DFT results

## Pb4SSe2Te (space group C2/m)
PET-OMAD-S (machine-learned potential) results
V/N: 28.9 Å^3/atom